First-principles data

Formula & Space group & System & Theory & Remark & Result \\
\hline
Li5PS & P4/mmm & - & MS2 & - & hole mass (harmonic mean over directions) 0.469 m_e \\
NbSe$_{4}$Te$_{2}$V$_{2}$ & P-6m2, hexagonal & - & rev-vdW-DF2 & - & magnetic moment 0.26 μB per atom \\
Cd$_{2}$Hg$_{4}$S$_{3}$Se$_{3}$ & P3m1, trigonal & +1.2% biaxial strain in the (0001) plane & Stillinger-Weber (force field) & - & volume 26.8 Å³ per atom \\
CuHfIr$_{2}$ & P4/mmm, tetragonal & - & LDA & - & density of states within about 0.2 eV of the Fermi level 0.758 states/eV per atom; mean Fermi velocity 3.337 10⁵ m/s \\
AuBa & Pnma, orthorhombic & +1.5% uniaxial strain along [010], other dimensions held & r2SCAN & - & density of states within about 0.2 eV of the Fermi level 0.635 states/eV per atom; energy relative to the unstrained cell 0.929 meV/atom; uniaxial stress, positive in tension 0.728 GPa \\
Fe$_{4}$Hf$_{3}$Ti & P4/mmm, tetragonal & - & SevenNet-l3i5 (machine-learned potential) & without LO-TO splitting & highest zone-center phonon 280 cm⁻¹ \\
Ti2RuNi2Ag5 & P4/mmm & - & PET-OMat-S (machine-learned potential) & without LO-TO splitting & highest zone-center phonon 220 cm⁻¹ \\
CoGe$_{2}$Pt$_{2}$Ru & P-6m2, hexagonal & - & LDA & - & density of states within about 0.2 eV of the Fermi level 0.787 states/eV per atom \\